Calculated properties

| Compound | Space group | System | Theory | Remark | Result |
|---|---|---|---|---|---|
| cubic diamond (carbon) | - | substitutional ruthenium atom (Ru_C), total magnetic moment 0 μB for q = 0 and 1 μB for q = -1 | DFT (r2SCAN) | one charge would lose its carrier to a band; this method missed its lab check | (0/-1) level relative to the valence band maximum 4.39 eV; (0/-1) level's depth below the conduction band minimum -0.03 eV |
| sapphire (alumina) | - | sulfur replacing oxygen (S_O), total magnetic moment 1 μB for q = +5 and 0 μB for q = +4 | DFT (r2SCAN) | it has rearranged away from the named sites; an unsure charge correction; this method missed its lab check | (+5/+4) level relative to the valence band maximum 0.35 eV; (+5/+4) level's depth below the conduction band minimum 6.80 eV |
| free-standing GaSe monolayer with C at the Se site | - | - | r2SCAN+rVV10 | such values missed their lab check | (0/-1) level relative to the valence band maximum 1.19 eV; (0/-1) level's depth below the conduction band minimum 1.40 eV; defect level ε(0/-1) with respect to the vacuum level -4.89 eV; (-1/-2) level relative to the valence band maximum 3.05 eV; (-1/-2) level's depth below the conduction band minimum -0.46 eV; defect level ε(-1/-2) with respect to the vacuum level -3.03 eV |
| 4H-silicon carbide | P6_3mc | rhodium interstitial defect (Rh_i), total magnetic moment 1 μB for q = +2 and 2 μB for q = +1 | DD-r2SCAN | the spin is unsure | (+2/+1) level relative to the valence band maximum 1.18 eV; (+2/+1) level's depth below the conduction band minimum 2.32 eV |
| an adatom of Ge on free-standing monolayer 2H-MoS2 | - | - | rev-vdW-DF2 | such values missed their lab check | (+2/+1) level relative to the valence band maximum 0.00 eV; (+2/+1) level's depth below the conduction band minimum 1.72 eV; defect level ε(+2/+1) with respect to the vacuum level -6.16 eV; (+1/0) level relative to the valence band maximum 0.86 eV; (+1/0) level's depth below the conduction band minimum 0.87 eV; defect level ε(+1/0) with respect to the vacuum level -5.30 eV |
| InP (indium phosphide) | - | platinum replacing indium (Pt_In) | r2SCAN+rVV10 with HSE06 band edges | spin-orbit coupling matters here, and is left out; less sure for a partly filled d or f shell | (+1/0) level relative to the valence band maximum 0.46 eV; (+1/0) level's depth below the conduction band minimum 0.96 eV; (0/-1) level relative to the valence band maximum 0.87 eV; (0/-1) level's depth below the conduction band minimum 0.54 eV |
| zinc-blende GeSi | F-43m | Ir on Si's site | DD-RSH-CAM | spin-orbit coupling matters here, and is left out; less sure for a partly filled d or f shell | (+1/0) level relative to the valence band maximum 0.42 eV; (+1/0) level's depth below the conduction band minimum 0.59 eV; (0/-1) level relative to the valence band maximum 0.78 eV; (0/-1) level's depth below the conduction band minimum 0.23 eV |
| hexagonal boron nitride | - | molybdenum interstitial defect (Mo_i) | G0W0 from r2SCAN + r2SCAN+rVV10 relaxation energies | a lower state may be missing; less sure for a partly filled d or f shell; the host's gap may be too narrow; not converged with the cell's size; not checked against measurements | (+1/0) level relative to the valence band maximum 3.10 eV |